DFT results

compound & symmetry & system & theory & remark & result \\
\hline
amorphous SiO2 with 4.1 OH per nm² & - & reaction O-H* + MoCl5 → O-MoCl4* + HCl at a full inhibitor layer of (dimethylamino)trimethylsilane (bound by SiMe3(NMe2) + H* → SiC3H9* + C2H7N; 2.8 per nm²), less one molecule per cell,, 1.45 nm² cell & rev-vdW-DF2//r²SCAN+rVV10 & not checked against measurements; one patch of a glass that a learned potential made; the slab has a lower form & transition-state energy (relative to the separated reactants) 0.41 eV; activation barrier (from the adsorbed state) 0.98 eV; shift of the transition-state energy by the inhibitor (inhibited less uninhibited surface, each at its best site) 0.72 eV; reaction energy (from the separated reactants to the separated products) 0.32 eV \\
rutile TiO2 & P42/mnm & interstitial F & HSE06 & a lower state may be missing; the guest may have taken a host atom's site; the host's gap is unsure; this method missed its lab check & transition level above valence band (+1/-1) 2.05 eV; transition level below conduction band (+1/-1) 1.36 eV \\
organosilicate glass (SiCOH) with CH2 as a quarter of its bridges (modelled as Si32C16O48H32) & - & one CH4 molecule & transition-state theory on PBE0-D3(BJ) on r²SCAN+rVV10 geometries & not checked against measurements; the glass is a bond-switching model; uncertain by an order of magnitude or more; a real film may be far more permeable; in some cells one of the path's saddles is unconfirmed, so the barrier may be too low & log10 of the permeability in mol/(m s Pa) (dilute gas, 25 °C, median over 5 cells) -30.2; log10 of the permeability in mol/(m s Pa) (dilute gas, 200 °C, median over 5 cells) -24.4; log10 of the permeability in mol/(m s Pa) (dilute gas, 400 °C, median over 5 cells) -21.4 \\
Ni$_{2}$Al$_{3}$ & P$\bar{3}$m1 & interstitial O (O$_{\mathrm{i}}$) diffusion, at the highest saddle for diffusion within the (001) plane, O next to 2 Al and 1 Ni & r²SCAN & - & Bader charge of O -1.57 e; Bader volume of O 12.2 Å³ \\
rutile TiO$_{2}$ with 2 La_Ti and 1 V_O per 8-f.u. cell & - & lowest arrangement found, (101) film clamped to the lattice of SnO2, space group P1, the ideal rutile cell's axes, single domain at 0 K and fixed strain & r²SCAN+rVV10 with PBEsol's Born charges and ε∞ & this method missed its lab check; the rutile cell is probably only metastable; the rutile cell is partly reconstructed; for one orientation of the dopants; undoped rutile TiO2 comes out much too soft & mean static permittivity 23.2; static permittivity normal to the film 29.9; static permittivity along a 22.0; static permittivity along b 20.3; static permittivity along c 27.1 \\
La–Sc co-doped polar o-phase Hf$_{0.5}$Zr$_{0.5}$O$_{2}$ (Pca2_1) with La on 6.25% and Sc on 6.25% of cation sites, compensated by vacancies on 3.12% of O sites & - & stress-free, one quasi-random Hf14Zr14La2Sc2O62 cell & r²SCAN+rVV10 & the polar phase is strongly distorted & mean Bader charge of La 2.15 e; mean Bader charge of Hf 2.72 e; mean Bader charge of Zr 2.68 e; mean Bader charge of Sc 2.13 e; mean Bader charge of O -1.36 e \\
clean Ru(0001) & - & O atom (in CO; bonded to C) of the adsorbed product of the step Ni(CO)4 → Ni(CO)3* + CO*, coverage 0.99 per nm² & RPBE ΔSCF on r²SCAN+rVV10 geometries & not checked against measurements; the product may have lower forms & core-level O 1s binding-energy shift (relative to O bonded to C in gaseous Ni(CO)4, after adding the adsorbate-free surface's work function) -3.54 eV \\
amorphous HfO2 with 6.7 OH per nm² & - & reaction O-H* + Hf(MeCp)2Me(OMe) → O-Hf(MeCp)2(OMe)* + CH4 (Hf(MeCp)2Me(OMe) = methoxo(methyl)bis(methylcyclopentadienyl)hafnium) at a full inhibitor layer of aniline (bound by aniline + OH* → C6H6N* + H2O; 4.2 per nm²), 1.19 nm² cell, gas at 10 Pa & transition-state theory on r²SCAN+rVV10 & not checked against measurements; a surface atom is drawn up, over an unknown barrier; from a constrained structure, not a true saddle; one patch of a glass that a learned potential made; the final products' energy is unknown; with estimated vibrations & log10 of the net rate per site in s⁻¹, ignoring competing reactions (150 °C) -39.4; log10 of the net rate per site in s⁻¹, ignoring competing reactions (250 °C) -32.8; log10 of the net rate per site in s⁻¹, ignoring competing reactions (350 °C) -28.3 \\
TS for the homogeneous vapor-phase exchange of ligands that converts RuF5 and SiH2Cl2 into RuHF4 and SiHCl2F & - & quartet path & ωB97X-D3(BJ) & - & magnitude of the imaginary frequency 127 cm-1; Ru-Si distance (additional bond between the two reactants) 2.86 Å; Ru-Si Mayer bond order (additional bond between the two reactants) 0.22; total Hirshfeld charge on the first reactant's atoms -0.11 e; net spin population on the first reactant's atoms 3.00 \\
layered hexagonal Al$_{0.67}$Sc$_{0.33}$N doped with 4.17 cat% B, held flat & - & stress-free, one quasi-random Al30Sc16B2N48 cell & LDA & the same calculation in HSE06 missed its lab check & computed band gap (counting any defect levels) 1.54 eV \\
pre-reaction complex of the gas-phase ligand exchange VOCl$_{3}$ + Al(CH$_{3}$)$_{3}$ → VO(CH$_{3}$)Cl$_{2}$ + Al(CH$_{3}$)$_{2}$Cl & - & singlet & ωB97X-D3(BJ) & - & Al-Cl distance (bond that the reaction forms) 3.66 Å; Al-Cl Mayer bond order (bond that the reaction forms) 0.00 \\
reaction S(O)$_{2}$(OH)(OOH) + Ge(OH)$_{2}$(SiH$_{3}$)$_{2}$ → H$_{2}$SO$_{4}$ + Ge(OH)$_{2}$(SiH$_{3}$)(OSiH$_{3}$) in aqueous solution & - & undissociated molecules at 1 mol/L in pure water, no explicit solvent & PBE0-D3(BJ)/SMD//B3LYP-D4 & checked against only a few measurements & Gibbs energy of reaction at 25 °C -456.8 kJ/mol \\